Calculated properties

zirconium disilicide in Cmcm, free-standing 0.83 nm diameter [100] nanowire, modeled as a periodic Zr₄Si₈ cell of 12 atoms by r2SCAN meta-GGA => N_broken/N_bulk for bonds no longer than 3.27 Å in the ideal cut 31 %, share of atoms with fewer nearest neighbours than in the bulk (ideal cut) 83 %